PET-OMAD-S (machine-learned potential) gives MgBeSi2P4 (I-4) (remark: doubtful: the cell and its end members may not have kept one structure) a ΔE_mix vs. I-42d MgSiP2 and I-42d BeSiP2 of 47.54 meV/atom.